Calculated properties

Within MACE-MPA-0 (machine-learned potential), Ag2Sb (Fm-3m) is found to have an arithmetic mean of the Voigt and Reuss shear moduli of 6.75 GPa, a Young's modulus (Voigt–Reuss–Hill average) of 19.46 GPa, an elastic tensor component C11 of 59.49 GPa, an elastic tensor component C12 of 53.66 GPa, an elastic tensor component C44 of 11.71 GPa and a Poisson's ratio from the Hill-averaged bulk and shear moduli of 0.442.
In2GaAlSb3As (P1) was studied in DFT (PBEsol), where its arithmetic mean of the Voigt and Reuss shear moduli equals 26.10 GPa, its Young's modulus (Voigt–Reuss–Hill average) equals 66.70 GPa, its maximum zone-centre vibrational frequency of the computational cell equals 324.7 cm⁻¹, its In3AlSb3As–Ga3AlSb3As mixing energy (Cm endmembers as reference) equals 1.532 meV/atom, its Poisson's ratio from the Hill-averaged bulk and shear moduli equals 0.278 and its Vickers hardness (empirical model) equals 3.940 GPa.
Within PET-OMAD-S (machine-learned potential), GaAlPSb (Pmc21) is found to have an arithmetic mean of the Voigt and Reuss shear moduli of 33.08 GPa, a Young's modulus (Voigt–Reuss–Hill average) of 84.36 GPa, a Poisson's ratio from the Hill-averaged bulk and shear moduli of 0.275, a Vickers hardness (empirical model) of 4.996 GPa, a longitudinal wave velocity of the polycrystalline aggregate of 4.990 km s⁻¹ and a transverse acoustic velocity vT in polycrystalline form of 2.780 km s⁻¹.
In2Ga3Sb5 (Imm2) was studied in DFT (PBEsol), where its arithmetic mean of the Voigt and Reuss shear moduli equals 25.82 GPa, its Young's modulus (Voigt–Reuss–Hill average) equals 65.54 GPa, its Poisson's ratio from the Hill-averaged bulk and shear moduli equals 0.269, its Vickers hardness (empirical model) equals 3.898 GPa, its longitudinal wave velocity of the polycrystalline aggregate equals 3.808 km s⁻¹ and its transverse acoustic velocity vT in polycrystalline form equals 2.140 km s⁻¹.
InN (F-43m) was studied in DFT (r2SCAN), where its arithmetic mean of the Voigt and Reuss shear moduli equals 55.40 GPa, its Young's modulus (Voigt–Reuss–Hill average) equals 146.8 GPa, its elastic tensor component C11 equals 178.3 GPa, its elastic tensor component C12 equals 119.9 GPa, its elastic tensor component C44 equals 84.86 GPa and its Poisson's ratio from the Hill-averaged bulk and shear moduli equals 0.325.
Within PET-OMAD-S (machine-learned potential), Zn3Mg3Se5Te (P3m1) is found to have an arithmetic mean of the Voigt and Reuss shear moduli of 18.35 GPa, a Young's modulus (Voigt–Reuss–Hill average) of 49.10 GPa, an elastic tensor component C11 of 78.72 GPa, an elastic tensor component C12 of 36.50 GPa, an elastic tensor component C13 of 33.04 GPa and an elastic tensor component C33 of 91.15 GPa.
Rb2KIrO6 (Fm-3m) was studied in SevenNet-0 (machine-learned potential), where its arithmetic mean of the Voigt and Reuss shear moduli equals 6.47 GPa, its Young's modulus (Voigt–Reuss–Hill average) equals 18.20 GPa, its elastic tensor component C11 equals 69.46 GPa, its elastic tensor component C12 equals 13.80 GPa, its elastic tensor component C44 equals 0.81 GPa and its Poisson's ratio from the Hill-averaged bulk and shear moduli equals 0.406.
Within PET-OMAD-S (machine-learned potential), TiMo2 (Cmcm) is found to have an arithmetic mean of the Voigt and Reuss shear moduli of 55.62 GPa, a Young's modulus (Voigt–Reuss–Hill average) of 152.0 GPa, a Poisson's ratio from the Hill-averaged bulk and shear moduli of 0.367, a longitudinal wave velocity of the polycrystalline aggregate of 5.523 km s⁻¹, a transverse acoustic velocity vT in polycrystalline form of 2.535 km s⁻¹ and a Debye temperature from elastic constants of 342.3 K.